Simulation summary

formula & theory & remark & TS Al···C distance (bond cleavage) [Å] & magnitude of the TS imaginary frequency with the slab atoms held fixed [1/cm] & q_Bader(ads) at the TS [e] & ZPE(TS) − ZPE(reactant state) [eV] \\
\hline
reaction Al(Cp)* → Al* + (Cp)* on Al-terminated NiAl(100) & rev-vdW-DF2 & the barrier may be far too high, as the path may not begin at the reactant's lowest pose & 2.66 & 27 & -2.07 & 0.00 \\